Computed values

compound  symmetry  theory  remark  mixing energy relative to InN and AlN in the F-43m structure [meV per atom]
Al3InN4  P-43m  r²SCAN  doubtful: it includes the strain energy of another functional's geometry  56.25